Computed values

formula, space group, case, theory, remark, result
S₅SnTeV₂, "P3m1, #156", -, PBEsol+DMFT, -, maximum dynamically screened moment of a d shell in the paramagnetic state 0.666 μB; largest instantaneous d-electron local moment 1.911 μB; quasiparticle mass renormalisation 1.624
Cr₂InO₆Ta, "R3, #146", -, r²SCAN-L, -, average DOS within approximately ±0.2 eV of the Fermi level 0.343 states/eV per atom; spin polarization P close to the Fermi level 92.60 %; maximum local spin moment 3.805 μB
Au₂BaP₄, "Fddd, #70", -, PBEsol+D3(BJ), doubtful: the gap is so narrow that the bands may be crossed or inverted, calculated Eg^dir 0.569 eV
Au₅Cu₃, "I4mm, #107", -, GGA-PBEsol, doubtful, "modulus of rigidity (Hill average) 30.64 GPa; VRH Young's modulus 86.75 GPa; ν (Hill average) 0.416; speed of sound (longitudinal, polycrystalline) 3.610 km s⁻¹; aggregate shear-wave velocity VS 1.372 km s⁻¹; elastic Debye temperature θD 187.9 K"
Zr4S5Se2Te, P3m1, -, GFN1-xTB (tight binding), doubtful: it relaxed to a cell whose proportions differ from the given one's by over 8%, volume per atom 22.2 Å³ per atom
Fe₃SiU₂, "P6₃/mmc, #194", -, OFR2, -, average DOS within approximately ±0.4 eV of the Fermi level 1.470 states/eV per atom
Al₂CoFeIr₂Zr₂, "P4̄m2, #115", -, r²SCAN, -, volume per atom 14.9 Å³ per atom
C₁₆H₄Cl₄N₄, "P1̄, #2", -0.5% biaxial strain in the (001) plane, r²SCAN+rVV10, doubtful, direction-averaged hole mass mh (harmonic mean) 1.107 mₑ